transition-state theory on ωB97M-V//PBE0-D3(BJ) gives the gas-phase reaction Ga(OtBu)3 + H2O → Ga(OH)(OtBu)2 + tBuOH (remark: not checked against measurements; the saddle lies below the separated products; the reactants first form a complex; the barrier from the reactants' complex may be much higher) a log10 of the rate per molecule in s⁻¹ at a co-reactant partial pressure of 100 Pa and 200 °C of 6.0, a log10 of the rate per molecule in s⁻¹ at a co-reactant partial pressure of 100 Pa and 300 °C of 5.4 and a log10 of the rate per molecule in s⁻¹ at a co-reactant partial pressure of 100 Pa and 400 °C of 5.0.
HSE06 ΔSCF on r2SCAN geometries gives a metal with a share of the trapped electrons at interstitial H (charge -1; with two electrons trapped on metals) in amorphous In-Ga-Zn oxide (In:Ga:Zn = 2:1:2) (remark: not checked against measurements; a learned potential made the glass; most sites may ionize in a larger cell; some sites aren't minima in HSE06; most sites include a lasting rearrangement of the glass; most sites are probably less stable than at charge +1) a 1σ of the In 3d CLS (N = 19 sites with In as that atom) of 0.27 eV.
ωB97M-V//ωB97X-D3(BJ) gives dissociative ionization of gaseous WCl2(NH2) to WCl2⁺ + NH2 + 2e⁻ by electron impact (remark: not checked against measurements) a thermodynamic energy threshold E_thr at 0 K of 12.32 eV.
ωB97M-V predicts that the gas-phase reaction CH3CH(CH3)NCCH2 → CH3CHCH2 + CH2CNH has a TS imaginary mode frequency (absolute value) of 1374 cm-1, a length of the breaking C-H bond in the transition state of 1.267 Å, a length of the breaking C-N bond in the transition state of 2.319 Å and a r(N···H) of the newly forming bond in the transition structure of 1.493 Å.
ωB97M(2)//PBE0-D3(BJ) predicts that the gas-phase reaction HfMeCl3 → HfCl3 + Me (remark: not checked against measurements) has a bond-breaking enthalpy at 298 K of 327.0 kJ/mol.
PBEsol (partly with r2SCAN force constants) + T-matrix and Boltzmann transport gives La on Ga's site in zinc-blende GaP [F-43m] (neutral, 1e20 defects/cm³) (remark: the same calculation in r2SCAN missed its lab check; from a small supercell, whose images affect the defect strongly; rough, as an atom is too loosely held to be harmonic) a lattice thermal conductivity at 300 K with defect scattering from the mass difference only of 45.6 W/mK and a lattice thermal conductivity at 300 K with defect scattering from force-constant changes only of 26.6 W/mK.
r2SCAN ΔSCF gives a Ga atom (neighbours O at 1.86, 1.87 and 1.92 Å; H at 1.53 Å; nearest metal Ga at 2.94 Å; 1.53 Å from the defect) at interstitial H (charge -1; as H on metal; nearest metals Ga at 1.5 Å, Ga at 2.5 Å, In at 2.5 Å, Ga at 3.0 Å and Ga at 3.2 Å) in amorphous In-Ga oxide (In:Ga = 1:5) (remark: not checked against measurements; a learned potential made the glass; usually not the lowest form at this charge; includes a lasting rearrangement of the glass; without the cell's charged background, about 0.2 eV higher per unit of positive charge) a Ga 2p core-level binding energy shift relative to the Ga average in the defect-free film of -0.47 eV.
ωB97X-D3(BJ) gives gaseous Zr(SH)3 (name: tris(sulfanyl)zirconium) a shortest Zr–S bond length (central atom to ligand) of 2.401 Å, a maximum centre-to-ligand Zr–S distance of 2.421 Å, a smallest S–Zr–S bond angle of 119 ° and a maximum S-Zr-S angle of 121 °.